Calculated properties

the gas-phase dissociation Ta(O)Me2 → TaMe2 + O; r2SCAN-D4//ωB97X-D3(BJ) (remark: not checked against measurements); bond dissociation energy D_0 8.42 eV